Calculated properties

| Crystal | Symmetry | Case | Theory | Remark | Energy relative to the P63mc structure [meV/atom] |
|---|---|---|---|---|---|
| 3C-SiC | F-43m | - | DFT (r2SCAN) | doubtful: it includes the strain energy of another functional's geometry | 0.17 |
| hexagonal gallium mononitride | No. 187 | - | vdW-DF-cx | doubtful: it includes the strain energy of another functional's geometry | 640.5 |
| wurtzite zinc monosulfide | No. 186 | initially wurtzite | DFT (LDA) | doubtful: it includes the strain energy of another functional's geometry | 2.63 |
| GaTe | R3m | - | PBE+D3(BJ) | - | -1.69 |
| beta-AgI | P63mc | started as wurtzite | PBE+D3(BJ) | - | 12.63 |
| zinc blende tin monocarbide | No. 216 | - | DFT (PBE) | - | 1.17 |
| B1-molybdenum mononitride | No. 225 | - | PET-OMat-S (machine-learned potential) | - | 369.8 |
| hexagonal hafnium(IV) carbide | No. 187 | - | DFT (r2SCAN) | doubtful: it includes the strain energy of another functional's geometry | 222.3 |
| hexagonal calcium digermanide | No. 191 | - | DFT (LDA) | doubtful: it includes the strain energy of another functional's geometry | 109.0 |
| Zn2SSe | R3m | - | PW91 | doubtful: it includes the strain energy of another functional's geometry | -1.93 |